Within HSE12s+SOC, the (110) face of L21 HfNi2Al (4.3 Å film) is found to have a WF of 3.94 eV.

Zr5ZnPb3 (P63/mcm) was studied in r²SCAN, where its theoretical density equals 9.562 g/cm³, its mean nearest-neighbor separation equals 2.879 angstrom, its lattice parameter a equals 8.774 angstrom, its cell length c equals 5.955 angstrom and its average distance between Zn and its 8 nearest neighbours equals 2.802 angstrom.

Within PBEsol, the (100) face of Ca2IrPdZn (Imm2, orthorhombic) (4.2 Å film) is found to have a surface energy σ of 1.15 J m⁻².

Zr3VTe8 (R-3m, rhombohedral) was studied in r2SCAN+D3(BJ), where its formation energy from the elements equals -0.87 eV per atom.

Y3ScO6 (R-3) was studied in r2SCAN+rVV10, where its calculated widest band gap in the vicinity of the Fermi level equals 5.121 eV and its calculated energy of the lowest unoccupied state relative to the highest occupied state equals 5.121 eV.

Within AM05, a B_Si center (next to 4 Si) in GeSi2 (Pmna, orthorhombic) (1 in 16) (remark: doubtful: it includes the strain energy of another functional's geometry) is found to have an energy of substitution of 0.75 eV.

La2PdCuGe2 (P-6m2, hexagonal) was studied in PET-OMat-S (machine-learned potential), where its volume equals 22.8 A^3/atom.

Within r2SCAN+D3(BJ)-ATM, S substituting for Cl (4-fold site) in KCdCl3 (Imma) (1 in 18) is found to have a total spin magnetic moment of the cell of 1 μ_B and a highest spin magnetic moment among all atomic sites of 0.690 μ_B.

Within PBEsol, HgZnCd2S4 (Amm2, orthorhombic) is found to have a volume of 23.5 A^3/atom.

Zr6In4AlGa (I4/mmm, tetragonal) was studied in r²SCAN, where its transverse elastic wave velocity in the polycrystal equals 2.751 km/s and its elastic Debye temperature θD equals 330.8 K.

Within r²SCAN, the (111) surface of VPd3 (Pm-3m) (4.4 Å film) (remark: doubtful) is found to have a near-Fermi-level density of states (DOS, window half-width ≈ 0.2 eV) of 0.764 states/eV per atom and a spin polarization near EF of 65.63 %.

A neutral Ni-on-Sn antisite (next to 7 Ni) in Ni7Sn8 (P2/m) (30-atom cell, Ni-rich) was studied in PBEsol, where its formation energy equals 1.17 eV.

Within PET-MAD-S 1.6 (machine-learned potential), a neutral v_Rh center in Sr2Rh3Sn (R-3m, rhombohedral) (24-atom cell, from the pure elements) is found to have a formation energy of 1.03 eV.

A La_Y center in Y2Rh2In (C2/m, monoclinic) (1 in 12) was studied in r2SCAN+SOC, where its near-Fermi-level density of states (DOS, window half-width ≈ 0.4 eV) equals 0.613 states/eV per atom.

The (001) face of α-gallium dibromide (5.0 Å film) was studied in WC, where its E_vac − E_CBM equals 2.96 eV.

Within HSE06, strontium arsenide (Immm, orthorhombic) is found to have a calculated energy band gap of 0.70 eV.

Within r2SCAN+rVV10, a Mn_Hg center in stannite-type Cu2HgSiTe4 (1 in 4) is found to have a total spin magnetic moment of the cell of 5 μ_B and a highest spin magnetic moment among all atomic sites of 4.482 μ_B.

A sheet of ZrSnS3Se (Pmn21) (2 layers) was studied in r2SCAN+D3(BJ), where its cleavage energy Ecl equals 0.31 J m⁻².

Within HSE06, a (001) film of Pd2Ni (about 12 Å thick ({110} on the underlying cubic axes), with Rh for the outermost Pd) is found to have a net magnetization of 0.80 μB/atom.

Ta substituting for Zr in Zr4NbGa3 (I4/mcm) (12.5% Ta) was studied in r²SCAN, where its lattice parameter a equals 10.71 angstrom, its cell length c equals 5.265 angstrom, its average distance from the impurity site to the 15 nearest atoms equals 3.142 angstrom and its relative change in mean atomic volume equals -1.883 %.

Within PBEsol, a neutral H_i center in Nb6WIr (Amm2, orthorhombic) (32-atom cell, from the pure elements) is found to have a formation energy of -0.18 eV.

Within PBEsol, an Al_Ga center in Ti6ZnGa (Pm-3, cubic) (1 in 4) is found to have a near-Fermi-level density of states (DOS, window half-width ≈ 0.4 eV) of 1.142 states/eV per atom.

Within HSE06, an Al_Si center in TiNi2Si2 (I4/mmm, tetragonal) (25% Al) is found to have a near-Fermi-level density of states (DOS, window half-width ≈ 0.4 eV) of 0.522 states/eV per atom.

The (010) face of YSc2PtGa3Ge2 (Amm2, orthorhombic) (5.9 Å film) was studied in SevenNet-0 (machine-learned potential), where its surface energy σ equals 1.01 J m⁻².

Within rMS-RPBEl, the (11-20) face of CdZn3Se2Te2 (P3m1, trigonal) (4.2 Å film) is found to have an ionisation energy of 5.74 eV.

A neutral v_N center (site 4 of 7) in YSc3Al3N7 (Cm, monoclinic) (42-atom cell) was studied in r²SCAN, where its calculated widest band gap in the vicinity of the Fermi level equals 0.536 eV and its calculated energy of the lowest unoccupied state relative to the highest occupied state equals 0.000 eV.

The (11-20) face of KLiHgF6 (P312, trigonal) (8.1 Å film) was studied in PBEsol (remark: doubtful: the cells may differ in a second way, such as a distortion that only some of them made, so their differences needn't come from the stated change), where its E_vac − E_CBM equals 7.61 eV.

An Ir_Co center in AuCoS2 (P6_3/mmc, hexagonal) (1 in 8) was studied in r²SCAN, where its lattice parameter a equals 3.387 angstrom, its cell length c equals 13.83 angstrom, its average distance from the impurity site to the 6 nearest atoms equals 2.332 angstrom and its relative change in mean atomic volume equals 1.975 %.

Within optB86b-vdW, an ultrathin sheet of magnesium iodide (P3m1, trigonal) (4 layers) is found to have an E_vac − E_CBM of 2.96 eV.

A Sn_Sb center in Sr4Bi2Sb (I-42d, tetragonal) (1 in 4) was studied in vdW-DF3-opt1, where its near-Fermi-level density of states (DOS, window half-width ≈ 0.4 eV) equals 0.664 states/eV per atom.

A neutral v_Ru center (next to 12 Mn, 3 Nb and 1 Ru) in NbMn8Ru3 (P3m1, trigonal) (36-atom cell, from the pure elements) was studied in LDA (remark: doubtful: it includes the strain energy of another functional's geometry), where its formation energy equals 3.74 eV.

The (001) face of FePt2Ni6 (C2/m, monoclinic) (21.6 Å film) was studied in PBEsol, where its WF equals 5.05 eV.